Calculated properties

With r²SCAN, we obtain for Ca₃P₂O₈ (space group Cmce) a density of 3.123 g/cm³, a mean distance to the nearest neighbour of 1.708 Å, a lattice constant a of 6.610 Å, a lattice constant b of 11.63 Å, a lattice constant c of 8.579 Å and a mean distance from the Ca site to its 6 nearest neighbours of 2.368 Å. In experiments on Ca3P2O8 (phase not stated), the density is 3.14 g/cm³ (288 to 298 K).

With PBEsol, we obtain for WIr2Co (space group Cmcm) a density of 19.50 g/cm³, a mean distance to the nearest neighbour of 2.615 Å, a lattice constant a of 5.386 Å, a lattice constant b of 9.293 Å, a lattice constant c of 4.269 Å and a mean distance from the Ir site to its 12 nearest neighbours of 2.668 Å.